Simulation summary

Ca3V2O7 [I4/mmm] by HSE06 => D(E) averaged from about 0.4 eV below to about 0.4 eV above E_F 0.225 states/eV per atom
PdNiCuIn2 [P3m1] by MACE-MPA-0 (machine-learned potential) => V/N 17.5 Å^3/atom
Zr2Sn3S7Se3 [Cm], sheet, 2 layers by HSE06+D3 => calculated energy band gap 1.62 eV
Hf4S2Se5Te [Pm], Bi substituting for Se (site 4 of 5), 1 in 20 by BEEF-vdW (remark: doubtful: it includes the strain energy of another functional's geometry) => substitution energy 2.85 eV
ordered In₁.₅Ga₀.₅S₁.₅Se₁.₅ [#146], neutral missing Ga atom, 40-atom host supercell, chemical potentials taken from the elemental phases by LDA (remark: doubtful: it includes the strain energy of another functional's geometry) => energy of formation 3.73 eV
chalcopyrite-type CuN₂P, Mo dopant on a P site, 25% Mo-doped by HSE06 (remark: doubtful: differences from other cells or methods may come from unequal k-meshes, smearings or other settings) => largest on-site spin moment 0.562 μ_B
Al₅PtRh₄ [#123], neutral missing Rh atom (site 1 of 2), 40-atom host supercell, chemical potentials taken from the elemental phases by BLYP (remark: doubtful: it includes the strain energy of another functional's geometry) => energy of formation 1.35 eV
Ag₂GaSnSr [#44], (010) surface, 9.0 Å slab by BLYP => electron work function 2.91 eV